Calculated properties

Mg6SnO8 [Fm-3m], +0.75% isotropic strain within the (001) plane
functional: LAK
calculated E_g (direct): 4.862 eV